First-principles data

## LaTiSn3 (#194)
DFT (r2SCAN) results
imaginary part of the interband dielectric function at 3 eV: 16
imaginary part of the interband dielectric function at 5 eV: 10

## Ti2PtGa (P4/mmm)
DFT (r2SCAN) results
imaginary part of the interband dielectric function at 3 eV: 14
imaginary part of the interband dielectric function at 5 eV: 11

## Mg2Ir3Zn3 (#38)
DFT (r2SCAN) results
imaginary part of the interband dielectric function at 3 eV: 7.5
imaginary part of the interband dielectric function at 5 eV: 9.6

## Zr4Rh3Pd (#6)
DFT (r2SCAN) results
imaginary part of the interband dielectric function at 0.5 eV: 62
imaginary part of the interband dielectric function at 0.75 eV: 46
imaginary part of the interband dielectric function at 1 eV: 36
imaginary part of the interband dielectric function at 1.25 eV: 26
imaginary part of the interband dielectric function at 1.5 eV: 24
imaginary part of the interband dielectric function at 2 eV: 20

## Nb2Ru5SiB2 (#127)
DFT (r2SCAN) results
imaginary part of the interband dielectric function at 3 eV: 22
imaginary part of the interband dielectric function at 5 eV: 15

## Rh4Pt3Sn (#12)
DFT (r2SCAN) results
imaginary part of the interband dielectric function at 3 eV: 14
imaginary part of the interband dielectric function at 5 eV: 6.0

## Y3Rh2Sn3 (Cmcm)
DFT (r2SCAN) results
imaginary part of the interband dielectric function at 0.5 eV: 50
imaginary part of the interband dielectric function at 0.75 eV: 32
imaginary part of the interband dielectric function at 1 eV: 24
imaginary part of the interband dielectric function at 1.25 eV: 24
imaginary part of the interband dielectric function at 1.5 eV: 18
imaginary part of the interband dielectric function at 2 eV: 13

## La2Pt2SbP (#156)
DFT (r2SCAN) results
imaginary part of the interband dielectric function at 3 eV: 12
imaginary part of the interband dielectric function at 5 eV: 7.3

## Au3Sb2 (Ibam)
DFT (r2SCAN) results
imaginary part of the interband dielectric function at 3 eV: 12
imaginary part of the interband dielectric function at 5 eV: 5.2

## MgNi2In2 (#59)
DFT (r2SCAN) results
imaginary part of the interband dielectric function at 0.5 eV: 69
imaginary part of the interband dielectric function at 0.75 eV: 28
imaginary part of the interband dielectric function at 1 eV: 18
imaginary part of the interband dielectric function at 1.25 eV: 14
imaginary part of the interband dielectric function at 1.5 eV: 12
imaginary part of the interband dielectric function at 2 eV: 8.0

## Sr6RhPt (#163)
DFT (r2SCAN) results
imaginary part of the interband dielectric function at 0.5 eV: 56
imaginary part of the interband dielectric function at 0.75 eV: 34
imaginary part of the interband dielectric function at 1 eV: 25
imaginary part of the interband dielectric function at 1.25 eV: 20
imaginary part of the interband dielectric function at 1.5 eV: 13
imaginary part of the interband dielectric function at 2 eV: 8.0

## Mg2Pd3Au (#65)
DFT (r2SCAN) results
imaginary part of the interband dielectric function at 0.5 eV: 20
imaginary part of the interband dielectric function at 0.75 eV: 21
imaginary part of the interband dielectric function at 1 eV: 19
imaginary part of the interband dielectric function at 1.25 eV: 27
imaginary part of the interband dielectric function at 1.5 eV: 22
imaginary part of the interband dielectric function at 2 eV: 14

## LaIr (#63)
DFT (r2SCAN) results
imaginary part of the interband dielectric function at 3 eV: 18
imaginary part of the interband dielectric function at 5 eV: 8.1

## Y2Ni3ZnSn4 (P-4m2)
DFT (r2SCAN) results
imaginary part of the interband dielectric function at 3 eV: 14
imaginary part of the interband dielectric function at 5 eV: 9.9

## Hf2WSi2 (P4/mbm)
DFT (r2SCAN) results
imaginary part of the interband dielectric function at 3 eV: 16
imaginary part of the interband dielectric function at 5 eV: 11

## MgZrPt6 (P4/mmm)
DFT (r2SCAN) results
imaginary part of the interband dielectric function at 3 eV: 21
imaginary part of the interband dielectric function at 5 eV: 8.9

## Sc6AsP2S3 (C2/m)
DFT (r2SCAN) results
imaginary part of the interband dielectric function at 3 eV: 7.6
imaginary part of the interband dielectric function at 5 eV: 7.3

## La2Au3Ga4Ge (#115)
DFT (r2SCAN) results
imaginary part of the interband dielectric function at 3 eV: 14
imaginary part of the interband dielectric function at 5 eV: 7.0

## Ca2PtSi2 (#12)
DFT (r2SCAN) results
imaginary part of the interband dielectric function at 0.5 eV: 36
imaginary part of the interband dielectric function at 0.75 eV: 22
imaginary part of the interband dielectric function at 1 eV: 14
imaginary part of the interband dielectric function at 1.25 eV: 12
imaginary part of the interband dielectric function at 1.5 eV: 11
imaginary part of the interband dielectric function at 2 eV: 12

## TiMo2AlC2 (P63/mmc)
DFT (r2SCAN) results
imaginary part of the interband dielectric function at 0.5 eV: 56
imaginary part of the interband dielectric function at 0.75 eV: 27
imaginary part of the interband dielectric function at 1 eV: 26
imaginary part of the interband dielectric function at 1.25 eV: 32
imaginary part of the interband dielectric function at 1.5 eV: 21
imaginary part of the interband dielectric function at 2 eV: 17

## La2Nb2N5 (#12)
DFT (r2SCAN) results
imaginary part of the interband dielectric function at 0.5 eV: 0.00
imaginary part of the interband dielectric function at 0.75 eV: 0.46
imaginary part of the interband dielectric function at 1 eV: 4.2
imaginary part of the interband dielectric function at 1.25 eV: 8.5
imaginary part of the interband dielectric function at 1.5 eV: 4.3
imaginary part of the interband dielectric function at 2 eV: 3.4

## LaMg5Rh2 (#71)
DFT (r2SCAN) results
imaginary part of the interband dielectric function at 0.5 eV: 100
imaginary part of the interband dielectric function at 0.75 eV: 64
imaginary part of the interband dielectric function at 1 eV: 38
imaginary part of the interband dielectric function at 1.25 eV: 30
imaginary part of the interband dielectric function at 1.5 eV: 19
imaginary part of the interband dielectric function at 2 eV: 12

## BiIn2SnSe4 (#10)
r2SCAN+rVV10 results
imaginary part of the interband dielectric function at 3 eV: 15
imaginary part of the interband dielectric function at 5 eV: 4.5

## NiCuZn (#107)
DFT (r2SCAN) results
imaginary part of the interband dielectric function at 3 eV: 9.9
imaginary part of the interband dielectric function at 5 eV: 6.9